First-principles data

At the r2SCAN+rVV10 fit to orders, Monte Carlo level, chromium selenide bromide (Pmmn) (transition: Curie) shows a Curie temperature TC by total-energy mapping of 195 K.

At the r2SCAN fit to orders, Monte Carlo level, CrSBr (P42/mmc) (transition: Curie) shows a Curie temperature TC by total-energy mapping of 82 K. Measurements on CrSBr (FeOCl type, Pmmn) find a Curie temperature of 146 K (monolayer, second harmonic generation).

According to r2SCAN+U fit to orders, Monte Carlo, chromic oxide (Ia-3) (transition: Curie) has a Curie temperature TC by total-energy mapping of 55 K.

At the r2SCAN+U fit to orders, Monte Carlo level, double perovskite NiMnIn2O6 (transition: Curie) shows a Curie temperature TC by total-energy mapping of 87 K.